Within rev-vdW-DF2, O–P bond breaking in PO* to yield O* and P* on Si-terminated IrSi(011) (crystal axes b < a < c) is found to have an O–P distance in the transition state, breaking bond of 2.73 Å, a rigid-slab imaginary frequency at the first-order saddle point, given as a positive number of 105 cm^-1, a net Bader charge of the adsorbate at the transition state of -1.12 e and a zero-point vibrational energy correction to the forward reaction barrier of -0.03 eV.
the reaction PO* → O* + P* on Si-terminated NiSi2(111) was studied in rev-vdW-DF2, where its O–P distance in the transition state, breaking bond equals 2.53 Å, its rigid-slab imaginary frequency at the first-order saddle point, given as a positive number equals 164 cm^-1, its net Bader charge of the adsorbate at the transition state equals -1.65 e and its zero-point vibrational energy correction to the forward reaction barrier equals -0.03 eV.